Calculated properties

PET-OMat-S (machine-learned potential) predicts that a neutral Ga-on-In antisite in InGaAl2N4 (P-42m) (32-atom cell, from the pure elements) has a formation energy of -1.42 eV.
DFT (PBEsol) predicts that CsRbAgInBr6 (F-43m) has a lattice constant a of 10.89 Å.
HSE06@PBE predicts that monoclinic Al4P2SbAs (Pm) has a calculated electronic band gap of 1.16 eV.
PBE+D3(BJ) predicts that a sheet of TaS2 (R-3m) (4 layers) has a near-Fermi-level density of states (DOS, window half-width ≈ 0.2 eV) of 0.482 states/eV per atom.
DFT (PBE) predicts that fcc Sn(110) surface (8.5 Å film) has a near-Fermi-level density of states (DOS, window half-width ≈ 0.2 eV) of 0.649 states/eV per atom.
SevenNet-l3i5 (machine-learned potential) gives the neutral As vacancy (V(As)) (next to 1 Al and 3 In) in rhombohedral InAlAs2 (R3m) (32-atom cell, from the pure elements) a formation energy of 1.88 eV.
DFT (r2SCAN) gives CuPt-ordered GaAlAs2 a calculated widest DOS gap near the Fermi level E_F of 1.074 eV and a calculated E_gap (HOMO-LUMO) of 1.074 eV.
PBE+D3 gives monoclinic GeSiO4(010) surface (P21/c) (10.9 Å film) a CBM depth below vacuum of 5.54 eV.
DFT (PBEsol) gives the (100) surface of IrCoGeSi (P21) (9.4 Å film) (remark: doubtful: it includes the strain energy of another functional's geometry) a γ_surf of 1.51 J/m^2.
DFT (r2SCAN) gives a neutral H interstitial in Si2N2O (Cmc21) (40-atom cell, from the pure elements) a formation energy of 2.44 eV.
DFT (PBEsol) gives the (11-20) surface of MnFe3 (R-3m) (6.0 Å film) (remark: doubtful) a γ_surf of 3.55 J/m^2.
DFT (PBE) predicts that an isolated sheet of orthorhombic C (Fmmm) (4 layers) (remark: doubtful: it includes the strain energy of another functional's geometry) has an energy of cleavage of -0.09 J/m^2.
HSE06+D3(BJ) gives triclinic Sb4Se2STe3 (P1) a calculated electronic band gap of 0.35 eV.
DFT (PBEsol) gives a neutral Ti vacancy (next to 6 Al, 4 Ga and 2 Ti) in TiGaAl (I41md) (24-atom cell, from the pure elements) a formation energy of 1.97 eV.
DFT (PBE) predicts that a N atom occupying an O lattice site (N(O)) (site 1 of 2) in monoclinic LaBO3 (1 in 18) has a total spin magnetic moment of the cell of 1 μ_B and a largest atomic spin magnetic moment of 0.501 μ_B.
DFT (PBEsol) gives a slab model of the (010) surface of NbMn (about 11 Å thick ({110} on the underlying cubic axes), with Ti for the outermost Mn) an electron work function of 4.73 eV.